Computed values

Calculations on an O atom (bonded to 2 Si at 1.65 to 1.68 Å and 1 Hf at 2.25 Å; 0.6 Å into the amorphous SiO2 from the interface) in a stack of HfO2 on SiO2 (both amorphous, model 2) with HSE06 hybrid DFT (remark: one small model of the interface) yield a ground-state intrinsic atomic orbital (IAO) charge on the oxygen atom of -0.87 e.
With LAK ΔSCF on r²SCAN geometries, we obtain for an O atom (bonded to 4 Hf at 2.12 to 2.40 Å; 2.2 Å from the defect's centre; 4.0 Å into the monoclinic HfO2(010) from the electrode's outer plane) at an O vacancy (1.9 Å into the monoclinic HfO2(010) from the electrode's outer plane) in a stack of monoclinic HfO2(010) film with Mo(110) top and bottom electrodes and 5.6 × 10¹⁴ cm⁻² of extra oxygen (remark: atoms' shifts narrowly missed their lab check; one small model of the interface) a ΔBE (O 1s, same atom, with defect minus without) of 0.13 eV.
Calculations on dissociative ionization of gaseous ScOCl into ScO + Cl⁺ + 2 e⁻ by electron impact with ωB97M-V//ωB97X-D3(BJ) (remark: not checked against measurements) yield a 0 K thermochemical limit for the reaction of 17.83 eV.
Calculations on the first intermediate in the aqueous cleavage of the Ge-Si bond of Ge(OSiH3)2(SiH3)-SiH3 (a cluster model of SiGe under its native oxide) by OH⁻ (3 further explicit waters, etchant at 1 mol/L, associative path; at this point: adduct) with B3LYP-D4/C-PCM yield an internuclear distance of the scissile Ge–Si bond to the leaving group of 2.393 Å.
With ωB97M-V//ωB97X-D3(BJ), we obtain for the gas-phase dissociative electron attachment e⁻ + FeF2(CO)2 → FeF(CO)2⁻ + F (remark: not checked against measurements; spin-contaminated) a 0 K thermochemical limit for the reaction of 3.06 eV.
Calculations on the etch step (*Ge)SiF3 + *Ge-F → *Ge + *Ge + SiF4(g) (SiF4 leaving, with a neighbour's F; once the site has reacted with 2 F2; Ge in place of two of the site's Si neighbours) on Si(100)-(2×1):F with one F on each dimer atom (simulation cell with a 1.18 nm² cross-section parallel to the surface) with transition-state theory on RPBE//r²SCAN+rVV10 (remark: r2SCAN+rVV10 missed its lab check on barriers) yield a log10(k/s⁻¹) for barrier crossing at 25 °C of 5.8, a log10(k/s⁻¹) for barrier crossing at 250 °C of 8.8 and a log10(k/s⁻¹) for barrier crossing at 600 °C of 10.5.
Calculations on the point defect Li_Ga in rhombohedral indium gallium zinc oxide (ZnInGaO4) in R3m, rhombohedral (orientationally averaged, ordered configuration, 1×10²⁰ cm⁻³ defects in the -2 charge state, without scattering by free carriers) with r²SCAN + T-matrix and Boltzmann transport (remark: this method missed its lab check on dopants that give free carriers; the defect's scattering is probably a little low; the real, disordered material conducts heat much less well; probably a little high, from the phonon mesh) yield a relative decrease in lattice thermal conductivity κL at 300 K of 15 % and an added lattice thermal resistivity Δ(1/κL) at 300 K of 7.1 m K/kW.
Calculations on the reaction HfCl4 → HfCl3* + Cl* at a full inhibitor layer of pyrrole (bound by pyrrole → C4H4N* + ½ H2; 4.0 per nm²) on bare Cu(111) (1.48 nm² cell, gas at 10 Pa) with transition-state theory on rev-vdW-DF2//r²SCAN+rVV10 (remark: not checked against measurements; an unconfirmed saddle; the inhibitors move aside, over an unknown barrier; with estimated vibrations) yield a log10 of the forward rate constant from the adsorbed state (s⁻¹) at 250 °C of 8.7.
With rev-vdW-DF2, we obtain for Cr on Zr's site in free-standing monolayer 1T-ZrS2 (remark: depends on the cell's size; not checked against measurements) a formation energy when neutral (from bcc Cr and hcp Zr) of 3.91 eV.
Calculations on the point defect Ge_N in beta-silicon nitride (charge -2, spin 1/2, on the N site with 3 Si at a mean 1.74 Å, about Cs symmetry, nucleus: N with 3 Si at 1.71 to 1.74 Å, 4.5 Å from the atom with the most spin, mean of 2 alike) with HSE06 hybrid DFT (remark: this charge is never the stable one) yield a ¹⁴N HFC principal value Aii (lowest in magnitude) of 5.15 MHz, a ¹⁴N principal hyperfine coupling constant (middle by magnitude) of 5.25 MHz, an A(¹⁴N) principal value (largest in magnitude) of 6.12 MHz and a core-polarization correction to the ¹⁴N Fermi-contact hyperfine coupling of -0.11 MHz.
Calculations on a free-standing (100) slab of tetragonal (P42/nmc) HfO2 with 8 cation layers (top and bottom surfaces each with 3 HF added per 37 Å², Miller indices of the 3.6 × 3.6 × 5.2 Å cell) with r²SCAN+rVV10 (remark: not checked against measurements; it may have no barrier to the lower form; only metastable) yield a surface stress fxx (x along the 5.16 Å cell edge, tensile > 0) of -0.60 N/m, a surface stress component perpendicular to the 5.16 Å axis (positive in tension) of -2.58 N/m and a surface shear stress magnitude along the 5.16 Å cell vector of 0.93 N/m.
With ωB97M-V//PBE0-D3(BJ), we obtain for the gas-phase reaction Mg(acac)2(C2H4) → Mg(acac)2 + C2H4 (acac: acetylacetonato) (remark: not checked against measurements; a ligand is only loosely held) a bond dissociation enthalpy, ΔH_298 of 13.4 kJ mol⁻¹, a Gibbs free energy change of the reaction at 298 K and 1 bar of -22 kJ mol⁻¹, a Gibbs free energy change of the reaction at 500 K and 1 bar of -49 kJ mol⁻¹ and a Gibbs free energy change of the reaction at 700 K and 1 bar of -76 kJ mol⁻¹.
With rev-vdW-DF2, we obtain for CCHCHCCCH2CC/Ir(211) (remark: this method missed its lab check) a formation energy referenced to gas-phase CH4 and H2 of 8.01 eV.
Calculations on the V_Ti–H_i complex in tetragonal strontium titanate (charge -3, atom: Ti with 6 O at 1.78 to 2.06 Å, 3.9 Å from the defect) with r²SCAN ΔSCF (remark: such values missed their lab check, which had only other elements) yield a Ti 2p core-level shift relative to the perfect crystal of -0.44 eV, an initial-state contribution to the Ti 2p core-level shift relative to the perfect crystal of -0.65 eV and a ΔEB(Ti 2p) due to final-state effects (vs. the pristine host) of 0.21 eV.
With a collision-limit estimate on ωB97M(2)//PBE0-D3(BJ), we obtain for the gas-phase reaction [Bi(OMe)3]2 → 2 Bi(OMe)3 (remark: not checked against measurements) a log10 of an upper bound on the high-pressure rate constant in s⁻¹ at 200 °C of 10.0, a log10 of an upper bound on the high-pressure rate constant in s⁻¹ at 300 °C of 11.7 and a log10 of an upper bound on the high-pressure rate constant in s⁻¹ at 400 °C of 12.9.
Calculations on the band of the skeletal bend at C bonded to three C and Hf (mixed with the skeletal bend at CH bonded to two C and Hf; one mode per cell) at the reacting site after the step O-H* + Hf(MeCp)2Me(OMe) → O-Hf(MeCp)2(OMe)* + CH4 on hydroxylated α-Al2O3(0001), with 15.3 bridging OH per nm² (1.4 nm² cell) with rev-vdW-DF2 (remark: not checked against measurements; the product may have lower forms) yield an absolute IR intensity A per cell (E-field perpendicular to the surface) of 0.7 km/mol.
Calculations on a-In-Ga-Zn-O (In:Ga:Zn = 3:2:1) containing an O_i defect (charge -2, as an oxide ion, with O bonded to Ga at 1.80 Å, In at 2.11 Å, In at 2.56 Å) with r2SCAN meta-GGA (remark: a learned potential made the glass) yield a maximum harmonic wavenumber ν̃_max of the defect atoms, host held fixed of 628 cm-1 and a Bader charge of that O of -1.26 e.
With LDA on r²SCAN+rVV10 geometries, we obtain for a slab model of the monoclinic HfO2 (-111) surface (P21/c, free-standing, 6 cation layers) (bare, doped with 1 La for Hf and 1 F for O per 44 Å² cell, dopants in the second cation layer) (remark: not checked against measurements) a solution energy (taking up hexagonal La2O3 and HF and giving off monoclinic HfO2 and H2O) of -0.029 eV per La and a change in vacuum-level discontinuity on dopant incorporation (surface near the dopants minus remote surface) of 0.44 eV.
Calculations on an O vacancy near the interface of Al2O3 on Si(001) (0.2 Å into the amorphous Al2O3 from interface 1, the upper (001) face of Si against Al2O3, total charge +1, reaction: H in the O vacancy → the vacancy + H on a nearby anion) with r²SCAN + transition-state theory with a kT/h prefactor (remark: one path at one site in one model; more than one step, with one saddle converged; not checked against measurements) yield a common logarithm of the forward rate coefficient in s⁻¹, with zero-point correction, at 125 °C of -9.2, a common logarithm of the forward rate coefficient in s⁻¹, with zero-point correction, at 400 °C of 0.0, a base-10 logarithm of the reverse rate constant (s⁻¹) including zero-point energy at 125 °C of -5.9 and a base-10 logarithm of the reverse rate constant (s⁻¹) including zero-point energy at 400 °C of 2.0.
With LAK on r²SCAN geometries, we obtain for a Zn atom (neighbours O at 1.93, 1.99 and 2.17 Å; H at 1.60 Å; nearest metal Ga at 2.82 Å; 1.6 Å from the defect) at an O vacancy holding one H (charge -1; as H on metal; the missing O was bonded to 2 In, 1 Ga and 1 Zn; nearest metals Zn at 1.9 Å, In at 2.0 Å, In at 2.5 Å, Ga at 2.6 Å and Zn at 3.2 Å) in amorphous InGaZnO_x (In/Ga/Zn molar ratio 2/1/2) (remark: such values missed their lab check; a learned potential made the glass; metals trap two of the electrons, and in HSE06 such forms are almost never as stable as charge +1) a ⁶⁷Zn C_Q of 31.7 MHz and a quadrupolar asymmetry of 0.57.
With LAK on r²SCAN geometries, we obtain for an O atom (bonded to 1 In, 1 Ga and 1 Zn at 1.83 to 2.12 Å) in amorphous InGaZnO_x (In/Ga/Zn molar ratio 3/1/2) (pristine structure from quench run 4) (remark: such values missed their lab check; a learned potential made the glass) an oxygen-17 quadrupolar coupling C_Q of 4.46 MHz.
With rev-vdW-DF2//r²SCAN+rVV10, we obtain for the etch step *Ga + *AsH2 + HCl(g) → *Ga-Cl + AsH3(g) (HCl turning AsH2 into AsH3; once the site has reacted with 1 HCl) on GaAs(110), with one OH on each top Ga and one H on each top As (simulation cell with a 1.35 nm² cross-section parallel to the surface) (remark: not checked against measurements; a barrierless path may exist; a higher saddle may lie on the way; a lower path may exist; a surface atom is also pulled from its site; the saddle covers only a later part of the step; the saddle covers only part of the step; the surface is metastable, as it has a lower form) a reverse barrier from the adsorbed products of 0.14 eV.
With transition-state theory on optB88-vdW//r²SCAN+rVV10, we obtain for the reaction Ti(NMe2)4 → C8H23N4Ti* + H* (by C-H scission; Ti(NMe2)4 = tetrakis(dimethylamido)titanium) at a full inhibitor layer of aniline (bound by aniline → C6H6N* + ½ H2; 1.9 per nm²), less one molecule per cell, on bare Ru(0001) (1.57 nm² cell, gas at 10 Pa) (remark: not checked against measurements; with estimated vibrations) an Arrhenius activation energy of the reaction from the adsorbed state at 250 °C of 0.51 eV, a log10 of the forward rate constant from the adsorbed state (s⁻¹) at 250 °C of 8.2, a log10 of the back-reaction rate constant in s⁻¹ at 250 °C of 4.0 and a log10 of the probability of reaction per gas-surface collision at 250 °C of 0.0.
With DFT-LDA, we obtain for Lu-doped anatase TiO2 with 1 Lu on the Ti sublattice and 1 H at interstitial sites per 8 f.u. (stress-free Cm phase, most stable arrangement tested, ideal anatase frame with a ≤ b) (remark: the same calculation in r2SCAN+rVV10 missed its lab check) an ω_soft (E ∥ a) of 150 cm-1, a frequency of the soft mode polarized along b of 108 cm-1, a frequency of the soft mode polarized along c of 367 cm-1, a soft-mode fraction of the ionic dielectric constant along a of 0.14, a fractional soft-mode contribution to ε_ion along b of 0.34 and a ratio of the soft-mode dielectric strength to the ionic permittivity along c of 0.51.
With optB88-vdW//rev-vdW-DF2, we obtain for Si(CH3)3(N(C(CH3)(NCH(CH3)2))(CH(CH3)2)) adsorbed on Co(0001) (remark: the same calculation in rev-vdW-DF2 missed its lab check) an E_ads (negative if bound) of -1.19 eV and a formation energy relative to CH4(g), NH3(g), SiH4(g) and H2(g) of 5.91 eV.
Calculations on Sc-doped t-Hf0.5Zr0.5O2 (P42/nmc) with 6.25% cation substitution, 1.56% charge-compensating and 1.56% uncompensated O vacancies per O site (no applied stress, one SQS realization with cell contents Hf15Zr15Sc2O62) with r²SCAN+rVV10 yield an average Bader charge of Sc of 2.12 e, an average Bader charge of Hf of 2.73 e, an average Bader charge of Zr of 2.62 e and an average Bader charge of O of -1.36 e.
With a collision-limit estimate on ωB97M(2)//PBE0-D3(BJ), we obtain for the gas-phase reaction TiI(OMe)3 → TiI(OMe)2 + OMe (remark: not checked against measurements) a log10 of an upper bound on the high-pressure rate constant in s⁻¹ at 200 °C of -24.4, a log10 of an upper bound on the high-pressure rate constant in s⁻¹ at 300 °C of -16.7 and a log10 of an upper bound on the high-pressure rate constant in s⁻¹ at 400 °C of -11.3.
Calculations on the jump of one host Al atom into a neighboring Al vacancy in Al3Lu in Pm-3m (2.94 Å jump with fractional vector 0.5, 0, 0.5) with LAK + a wind-force scattering model (remark: the same calculation in r2SCAN missed its lab check; its sign is often wrong in transition metals) yield an electron-wind parameter K = ρZ_wind for I ∥ jump vector, counted negative when the wind drives the atom along the electron flow of -105 μΩ cm.
Calculations on Cu(H2O)4+ + C5H7O2- = Cu(C5H7O2)(H2O) + 3 H2O (in aqueous solution) (ligand, in any protonation state: acetylacetonate) with r²SCAN-D4/SMD//B3LYP-D4 with 12 explicit outer waters (remark: the same calculation in ωB97M-V/SMD missed its lab check; the method's mean absolute error on like measurements is 1.9 log units) yield a log10 K_assoc at T = 25 °C of 7.9.
With PBEsol + non-self-consistent spin-orbit coupling on rescaled r²SCAN geometries, we obtain for a free-standing (100) slab, 0.24 nm thick, of cubic PtAl in P213, cubic (2-atomic-layer slab, Al/Pt termination on both sides, each cleaved 0.92 Å above the next Al/Pt layer, in-plane current along the less conductive <100> direction at 300 K) (remark: not checked against measurements) a Sharvin conductance per unit width with EF shifted by -0.2 eV of 3.79 G₀/nm, a Sharvin conductance per unit width with EF shifted by -0.1 eV of 4.01 G₀/nm, a Sharvin conductance per unit width with EF shifted by +0.1 eV of 3.30 G₀/nm and a Sharvin conductance per unit width with EF shifted by +0.2 eV of 3.21 G₀/nm.
Calculations on Ni on Ga's site in β-Ga2O3 in C2/m (charge -1, spin 1, on the Ga site with 6 O at a mean 2.00 Å, about Cs symmetry, nucleus: Ni with 6 O at 2.01 to 2.14 Å, part of the defect and with the most spin) with DD-PBE0 on HSE06 geometries yield a Voronoi spin population of the atom of 1.752 electrons.
With r²SCAN+rVV10, we obtain for the clean (100) surface of cubic TaN after uptake of 10.4 F atoms/nm² (simulation cell with a 0.77 nm² cross-section parallel to the surface) (remark: r2SCAN+rVV10's magnetism here may be an artefact; the slab may be too thin; the starting surface has a lower form) a WF of 7.05 eV and a work function change upon surface modification of 3.93 eV.